Y-doped monoclinic ZrO2 (P21/c) with Y on 12.5% of cation sites and charge-compensating vacancies on 3.12% of O sites, epitaxial constraint: polar phase (001), biaxial strain 0%, orientation of lowest energy for this phase, 1 SQS, Zr28Y4O62; r2SCAN+rVV10; effective coordination number of Y 6.6; mean bond length of Y 2.279 Å; effective coordination number of Zr 6.5; mean bond length of Zr 2.134 Å; effective coordination number of O 3.4; mean bond length of O 2.146 Å
t-phase HfO2 (P42/nmc) doped with 3.12% Y (cation-site basis) and 1.56% H (anion-site basis), σ = 0, single SQS configuration, Hf31YO63H; r2SCAN+rVV10; effective coordination number of Y 7.6; mean bond length of Y 2.267 Å; effective coordination number of Hf 6.6; mean bond length of Hf 2.137 Å; effective coordination number of O 3.3; mean bond length of O 2.141 Å
antipolar Pbca-Hf0.25Zr0.75O2 with 12.5% of the host cations replaced by yttrium and 3.12% of the oxygen sites left vacant to compensate, σ = 0, single SQS configuration, Zr21Hf7Y4O62; r2SCAN+rVV10; effective coordination number of Y 6.7; mean bond length of Y 2.285 Å; effective coordination number of Zr 6.6; mean bond length of Zr 2.144 Å; effective coordination number of Hf 6.5; mean bond length of Hf 2.119 Å
antipolar Pbca-HfO2 with 12.5% of the host cations replaced by yttrium and 3.12% of the oxygen sites left vacant to compensate, epitaxial constraint: polar phase (111), biaxial strain 0%, orientation of lowest energy for this phase, 1 SQS, Hf28Y4O62; r2SCAN+rVV10; effective coordination number of Y 6.7; mean bond length of Y 2.279 Å; effective coordination number of Hf 6.6; mean bond length of Hf 2.124 Å; effective coordination number of O 3.4; mean bond length of O 2.136 Å